First-principles data

Formula & Space group & Functional & Remark & Maximum zone-center phonon frequency (no LO-TO splitting) [cm-1] \\
\hline
AuInO & P4/mmm & WC & doubtful: it relaxed to a cell whose proportions differ from the given one's by over 8%; without LO-TO splitting & 304 \\
ordered Sn$_{0.5}$Ge$_{0.5}$ & F$\bar{4}$3m & PET-OMat-S (machine-learned potential) & without LO-TO splitting & 221 \\